{"formula": "SiO2 on (001) silicon (model 2)", "case": "Si dangling bond (backed by three Si, a centre of the Pb family) near the interface, Si side of interface 1, d = 1.1 Å", "xc": "HISS", "remark": "one site in one model; one charge is only metastable; the same calculation in HSE06 failed its lab check", "E(+1/0) − E_V, with E_V of Si [eV]": -0.01}